Simulation summary

| crystal | space group | system | theory | mean distance from the doped site to its 8 nearest neighbours [Å] | change in volume per atom [%] |
|---|---|---|---|---|---|
| CdTiO3 | Pmc21 | Al replacing Cd (site 1 of 2), 1 in every 8 substituted | r2SCAN | 2.351 | -1.429 |